Formula, Space group, experiment, Functional, Calculated energy band gap [eV]
ScZnAsO, R-3m, -, HSE06+D3, 1.0
chalcopyrite silver thioaluminate, -, band gap = 3.13 eV (chalcopyrite), r2SCAN, 2.5